Simulation summary

O6 Ra4 Ti1 (space group I4/mmm, no. 139) by DFT (r2SCAN) → density 8.35 g/cm³, energy above competing phases 48 meV/atom, cohesive energy 5.42 eV/atom
B4 Cd1 Mo4 Sn1 (space group I-42m, no. 121) by DFT (r2SCAN) → density 8.35 g/cm³, energy above competing phases 65 meV/atom, cohesive energy 5.52 eV/atom, states at Fermi level 0.35 per eV per atom
C1 N1 Th2 (space group R-3m, no. 166) by r2SCAN+rVV10 → density 11.14 g/cm³, cohesive energy 7.44 eV/atom, states at Fermi level 0.311 per eV per atom
Au1 Ni2 Sn4 (space group R-3m, no. 166) by DFT (r2SCAN) → density 9.51 g/cm³, energy above competing phases -8 meV/atom, cohesive energy 3.86 eV/atom, states at Fermi level 0.36 per eV per atom
Zr6AuSn2 (space group P-62m) by r2SCAN+rVV10 → density 8.15 g/cm³, energy above competing phases 25 meV/atom, cohesive energy 5.71 eV/atom, states at Fermi level 0.74 per eV per atom
Al1 Cu1 P4 Si2 (space group I-4, no. 82) by r2SCAN+rVV10 → density 3.06 g/cm³, energy above competing phases -9 meV/atom, cohesive energy 4.36 eV/atom
Cu3 Sb1 Se3 W1 (space group R3m, no. 160) by DFT (r2SCAN) → density 6.67 g/cm³, energy above competing phases 70 meV/atom, cohesive energy 3.94 eV/atom
Er2 O7 Ti2 (space group Fd-3m, no. 227) by hybrid DFT (HSE06) → density 7.18 g/cm³, energy above competing phases 5 meV/atom; vs observed: density = 7000 kg/m³, or 7 g/cm³